Calculated properties

Compound; System; Functional; Remark; Average Nb polar off-centering along a [angstrom]; Average polar displacement of Nb along b [angstrom]; Mean Nb polar displacement ⟨u_c⟩ [angstrom]
KNbO3 perovskite; stress-free R3m crystal, a ≤ b ≤ c along the pseudocubic cell edges; DFT (LDA); "not checked against measurements; one mode may be slightly unstable"; 0.078; 0.078; 0.080